GGA-PBEsol run on Ga diffusion along the Σ5 (210)[001] symmetric tilt grain boundary in fcc Al (remark: the same calculation in r2SCAN missed its lab check; may depend on the cell's width) finished: E_m(Ga_i) along [12̄0], interstitial or interstitialcy = 0.67 eV